First-principles data

PBEsol run on PdCo2Pt5Ni2 (P2/m), +2% uniaxial strain along [100], other dimensions held finished: density of states N(E) averaged over approximately EF ± 0.2 eV = 1.207 states/eV per atom, DOS spin polarization near EF = -49.53 %, maximum spin magnetic moment on a single atom = 1.950 μB, strain-induced change in total energy = 6.438 meV/atom, axial stress under uniaxial loading (tensile positive) = 7.497 GPa